First-principles data

PtCl* → Pt* + Cl* on the Si-terminated PtSi(011) surface (b < a < c setting) was studied in rev-vdW-DF2 (remark: an earlier saddle may be higher), where its Pt-Cl bond length in the transition state (breaking bond) equals 3.81 Å, its modulus of the imaginary harmonic frequency of the transition structure on a rigid slab equals 37 cm^-1, its transition-state net Bader charge of the adsorbate equals -1.39 e and its ΔE_ZPE‡ for the forward reaction equals 0.00 eV.